Calculated properties

Crystal; System; Method; Remark; Result
CH3CHCH2(ads) on Mo5Si3(110) with Si termination; -; rev-vdW-DF2; -; "nearest-neighbour C_ads–Si_surf distance 1.92 Å; length of the C–H bond in the adsorbed state 1.10 Å; maximum C–C bond distance in the adsorbate 1.55 Å"
Cp adsorbed on Si-terminated MnP-type RhSi(011) (axes b < a < c) precovered with 12.6 Si per nm²; slab area 1.58 × 10⁻¹⁴ cm² per cell; rev-vdW-DF2; the search may have missed a lower arrangement of the layer; "nearest-neighbour C_ads–Si_surf distance 1.92 Å; maximum C–C bond distance in the adsorbate 1.55 Å"